DFT results

PBEsol run on VSiC2 in R3m, In substituting for V, 1 in 7 finished: lattice parameter a = 3.109 angstrom, cell length c = 15.99 angstrom, mean dopant-site bond length (CN = 4) = 2.193 angstrom, per-atom volume change ΔV/V0 = 2.461 %
PBE run on Si4CGe3 in Amm2, Sb substituting for Si (next to 2 C), 1 in 16 finished: lattice parameter a = 3.843 angstrom, lattice parameter b = 7.510 angstrom, cell length c = 10.66 angstrom, mean dopant-site bond length (CN = 2) = 2.689 angstrom, per-atom volume change ΔV/V0 = 2.130 %
PBEsol run on GeSi4 in R-3m finished: lattice parameter a = 3.880 angstrom, cell length c = 47.49 angstrom
PBE run on delafossite LaCuO₂, F-for-O substitution, 1 of 16 replaced finished: lattice parameter a = 3.897 angstrom, cell length c = 16.86 angstrom, mean shortest interatomic distance from the doping site = 1.909 angstrom, per-atom volume change ΔV/V0 = 0.604 %